Simulation summary

a-In–Ga–Zn–O with cation ratio In:Ga:Zn = 1:4:1, O atom (bonded to 2 In and 1 Ga at 1.93 to 2.27 Å), quenched structure 2, no defects / HSE06 on r2SCAN geometries (remark: such values missed their lab check; a learned potential made the glass) / ¹⁷O quadrupole coupling C_Q (eQV_zz/h) 5.01 MHz
subsurface F interstitial at the Al-terminated θ-CuAl₂(001) surface, least tightly bound of 7 adsorbed F per cell (9.6 per nm²), incorporated at its most favorable site 2.15 to 5 Å into the slab, with the others kept on the surface / rev-vdW-DF2 (remark: this method missed its lab check on pure metals; the layer reconstructs the surface, and other reconstructions may be lower) / relative energy (on-surface fluorine taken as zero) 1.18 eV